Calculated properties

Cleavage through a sheet of Si on Ta sites in the (10-10) plane of TaN [P-6m2] (WC-type structure, 2.95 Si per nm² or 1 per 4 primitive cells of the plane, neutral cell, cut between atomic planes 1.70 Å apart, with N outermost on one side and Ta on the other) was studied in PBEsol on rescaled r²SCAN geometries (remark: not checked against measurements; may be of another magnetic state), where its change in work of separation per Si solute atom vs. the undoped crystal, without surface relaxation equals -3.00 eV, its peak cohesive stress in unrelaxed cleavage, approximated by the stress at r2SCAN's peak-stress opening equals 46.2 GPa and its relative change in peak traction compared with the pure crystal, estimated at the r2SCAN peak opening equals -26.7 %.
Cleavage through a sheet of Si on Mo sites in the (001) plane of moly disilicide [I4/mmm] (C11b-type, 2.44 Si atoms/nm², i.e. 1 per 4 in-plane primitive cells, neutral supercell, 1.33 Å gap between cut planes, Si on both fracture surfaces) was studied in r²SCAN (remark: not checked against measurements), where its change in work of separation per Si solute atom vs. the undoped crystal, without surface relaxation equals -2.49 eV, its theoretical cohesive strength for rigid-block separation equals 28.7 GPa and its relative shift of the maximum traction from the pure-crystal value equals -18.9 %.